First-principles data

monoclinic H2PoCl6 (#15) by r2SCAN+rVV10 → E_hull 7 meV/atom, cohesive energy per atom 2.45 eV per atom, ρ 3.19 g/cm³, heat of formation with spin-orbit effects included -0.724 eV per atom
monoclinic Ba6La2Ga4O15 (#9) by r2SCAN → DOS effective mass m_d* of the conduction band 0.46 m_e, effective density of states for electrons at T = 300 K 7.9e+18 per cm³, gap to the next-higher conduction band 0.19 eV, hole mass 5.9 m_e, valence-band density-of-states effective mass 4.8 m_e, N_v at 300 K 2.6e+20 per cm³
tetragonal Nb2Pd9Au (#123) by r2SCAN → real permittivity ε′ at 633 nm -0.15, imaginary part of the dielectric function at 633 nm 40
Ag2V3SbS6 (Amm2) by HSE06 → computed energy band gap 0.00 eV
monoclinic C12H13IN2O4 (#4) by r2SCAN+rVV10 → number of 2p electrons per nitrogen atom in filled states 3.6, band center ε_2p − E_VBM of occupied N states -6.18 eV, number of 5p electrons per iodine atom in filled states 4.9, band center ε_5p − E_VBM of occupied I states -2.09 eV
orthorhombic Sn2GeTe3 (#71) by r2SCAN+rVV10 → L* (CIELAB colour) 89, CIELAB a* (+ red, − green) 4, CIELAB b* (+ yellow, − blue) -3, metric chroma C*_ab 5
orthorhombic CoGa2 (#70) by r2SCAN → enthalpy of formation -0.14 eV per atom
tetragonal Ba2Ca2Sb2S (#139) by r2SCAN+rVV10 → electron effective mass 0.28 m_e
trigonal MnPtTeO6 (#163) by r2SCAN+U → B/G ratio 2.13, speed of longitudinal sound waves 5.44 km s⁻¹, speed of sound (transverse waves) 2.92 km s⁻¹, mean acoustic wave velocity 3.26 km s⁻¹, θ_Debye 426 K, theoretical minimum κ_L 1.2 W/mK
Ti2Te3 (C2/m) by r2SCAN → rigidity modulus 33.0 GPa, Young's modulus E 80.1 GPa, ν 0.21, ρ 6.19 g/cm³, bulk modulus B 46.3 GPa, universal anisotropy factor A_U 0.29
Ti2IrPt (Cmmm), 193Ir Mössbauer spectrum by r2SCAN → Ir isomer shift δ (vs. Ir metal) 1.19 mm/s
monoclinic CrHI4 (#15) by r2SCAN+U+rVV10 → saturation magnetisation μ_0M_s 0.16 T
monoclinic MgPd3Al6 (#11) by r2SCAN → volume 16.5 Å³ per atom
LiMnIrH6 (F-43m) by r2SCAN → DOS effective mass m_d* of the conduction band 1.3 m_e, effective density of states for electrons at T = 300 K 3.6e+19 per cm³, CB1–CB2 separation within the CBM spin channel 0.00 eV, hole mass 3.5 m_e, valence-band density-of-states effective mass 9.8 m_e, N_v at 300 K 7.7e+20 per cm³
Pb3I4Br2 (R-3m) by r2SCAN+rVV10 → in-plane (ab) electron effective mass 0.31 m_e
cubic ScFe3C (#221) by r2SCAN → average QTAIM charge of Sc 1.48 e, average QTAIM charge of Fe 0.02 e, average QTAIM charge of C -1.54 e
Sn3Te (P4/mmm) by HSE06 → computed energy band gap 0.00 eV
LaFe2As2 (I4/mmm) by r2SCAN → computed energy band gap 0.00 eV; vs observed: band gap 0 eV (ThCr2Si2 type, a metal, no gap)
monoclinic C17H20Br2O (#4) by r2SCAN+rVV10 → splitting of the top two valence bands 0.60 eV
orthorhombic Ba3VBS7 (#62) by r2SCAN+rVV10 → V_zz(V) -1.67 ×10²¹ V/m², vanadium electric field gradient (EFG) asymmetry parameter 0.14, absolute value of the nuclear quadrupole coupling constant of vanadium 2.11 MHz, V NQR frequency ν_NQR (highest line) 0.450 MHz, V_zz(B) 2.49 ×10²¹ V/m², boron electric field gradient (EFG) asymmetry parameter 0.15
triclinic C15H14N2OSe (#2) by r2SCAN+rVV10 → electron mass 20° off the c-axis 3.2 m_e, electron eff. mass (24° off the (100) normal) 7.3 m_e, electron effective mass at 6° from the normal to the ac plane 10 m_e
hexagonal Ag5Sb (#189) by r2SCAN → volume 18.6 Å³ per atom
cubic silver hexafluoroaluminate (Ag3AlF6) (#225) by r2SCAN → average Bader volume of Ag 19.5 Å³, average Bader volume of Al 2.9 Å³, average Bader volume of F 12.9 Å³
rhombohedral Cs3Tm3PuS8 (#166) by r2SCAN+rVV10 → average Bader volume of Cs 35.9 Å³, average Bader volume of Tm 14.5 Å³, average Bader volume of Pu 18.7 Å³, average Bader volume of S 32.0 Å³